According to r2SCAN shifted to the HSE06 gap, Li2Be2S3 [C2/c] has a real part of the refractive index for E ∥ c at 589 nm of 2.19, an index of refraction along b at a wavelength of 589 nm of 2.19 and a refractive index at 589 nm normal to the bc plane of 2.21.
According to r2SCAN+rVV10 shifted to the HSE06 gap, KYPdCl6 [P312] has a real part of the refractive index at 589 nm with the electric field perpendicular to c of 1.83 and a real part of the refractive index for E ∥ c at 589 nm of 1.79.